Calculated properties

Formula  Space group  Case  Theory  Result
ordered Ge0.75Si0.25  R3m  (0001) biaxial strain, ε∥ = -2.25%, ε⊥ = 0  GFN1-xTB (tight binding)  strain energy Es 14.21 meV/atom; average in-plane stress (tensile positive) -4.495 GPa
LaHO2  P21/m  ε_biax = -4.5% in the (001) plane  PET-MAD-S 1.6 (machine-learned potential)  strain energy Es 23.86 meV/atom; average in-plane stress (tensile positive) -6.685 GPa
cubic AlAs  -  ε_biax = -1% in the (111) plane  WC  strain energy Es 2.316 meV/atom; average in-plane stress (tensile positive) -1.620 GPa
LaYO3  P3m1  ε_biax = +0.75% in the (10-10) plane  MACE-MPA-0 (machine-learned potential)  strain energy Es 0.126 meV/atom; average in-plane stress (tensile positive) 0.217 GPa
Ruddlesden-Popper Sr2TiO4  I4/mmm  (110) biaxial strain, ε∥ = +2%, ε⊥ = 0  PET-OMat-S (machine-learned potential)  strain energy Es 9.774 meV/atom; average in-plane stress (tensile positive) 5.311 GPa
ordered Ga0.75Al0.25N  P-43m  ε_biax = +2% in the (110) plane  GFN1-xTB (tight binding)  strain energy Es 6.118 meV/atom; average in-plane stress (tensile positive) 3.707 GPa
CuTaS3  Pnma  ε_biax = +1.5% in the (001) plane  MACE-MPA-0 (machine-learned potential)  strain energy Es 2.731 meV/atom; average in-plane stress (tensile positive) 1.423 GPa
Ba2Sn  Pnma  +3% uniaxial strain along [001]  RPBE  strain energy Es 3.640 meV/atom; uniaxial stress σ (positive in tension) 0.837 GPa